Calculated properties

Y₃Co₈Ni (R3̄m); r²SCAN; magnetization 0.74 T; spin polarisation at the Fermi level -49 %